Computed values

When Cu₂HgSnTe₃Se in Cm, No. 8 is calculated with GGA-PBEsol, the maximum phonon frequency at Γ (simulation cell) is 201.0 1/cm and the excess enthalpy over a mechanical mixture of I4̄2m Cu₂HgSnTe₄ and I4̄2m Cu₂HgSnSe₄ is 6.607 meV per atom.
When Mo₂PtCo in Pmm2, No. 25 is calculated with r²SCAN (remark: without LO-TO splitting), the highest-frequency Γ mode without LO–TO splitting is 247 1/cm.
We ran r²SCAN on Mn4Fe2GeSi in P-4m2 (at 4 GPa) (remark: doubtful) and found that its average volume per atom is 11 Å³ per atom.
We ran GGA-PBEsol on BaIrAs2 in R-3m and found that its average volume per atom is 22 Å³ per atom.